double perovskite barium yttrium tantalate (No. 225), (110)-oriented surface, 6.0 Å thick film by r2SCAN meta-GGA (remark: doubtful: it includes the strain energy of another functional's geometry) -> surface energy 1.40 J/m²
NaSb (sodium antimonide) (No. 14), (001)-oriented surface, 16.4 Å thick film by DFT (PBEsol) -> E_vac − E_VBM 3.43 eV
MoNbO4 (molybdenum niobium oxide) (No. 113) by DFT-LDA -> mass density 6.318 g/cm3, mean distance to the closest neighbouring atom 1.974 Å, cell length a 4.867 Å, length of lattice vector c 5.612 Å, mean Nb–neighbor distance (6 nearest neighbors) 2.039 Å
HfSnO4 (hafnium tin oxide) (No. 65), (010)-oriented surface, 6.8 Å thick film by DFT (PBEsol) -> surface energy 1.07 J/m²
WPtPd (Imm2), neutral W-on-Pd antisite, under -1.2% of biaxial strain in the (001) plane (on the ordered crystal's own axes), 27-atom cell by DFT (PBEsol) -> electronic DOS in a window of about ±0.4 eV centered on the Fermi energy 0.579 states/eV per atom
PtNi intermetallic (No. 12) by DFT (PBE) -> cell length a 3.843 Å, lattice parameter b 3.845 Å, length of lattice vector c 3.625 Å, mass density 15.73 g/cm3, mean distance to the closest neighbouring atom 2.641 Å, mean Ni–neighbor distance (12 nearest neighbors) 2.667 Å
HfSSe, P(S) center in a sheet, x_P = 14.3% by DFT (PBEsol) (remark: doubtful: the moment doesn't fit the electron count, so bands are partly filled on this k-mesh) -> total spin moment per cell 0.778 μ_B, max. atomic spin moment m_s 0.071 μ_B
VWSi4 (vanadium tungsten silicide) (No. 65), (010)-oriented surface, 15.6 Å thick film by LDA (VWN) -> electronic DOS in a window of about ±0.2 eV centered on the Fermi energy 0.540 states/eV per atom
orthorhombic germanium monosulfide, nanosheet, thickness 1 layer by DFT (PBE) -> electron band mass 0.29 m_e
PtSSe (No. 164), nanosheet, thickness 1 layer by PBE+D3(BJ) (remark: doubtful) -> conduction band minimum below the vacuum level 4.79 eV
CuAl3 intermetallic (No. 221), (111)-oriented surface, 11.4 Å thick film by DFT (PBE) -> workfunction 3.98 eV
ordered AgBr0.25I0.75 (No. 156) by PBE+D3(BJ) -> computed width of the largest electronic gap close to E_F 1.180 eV, computed energy gap between occupied and unoccupied states 1.180 eV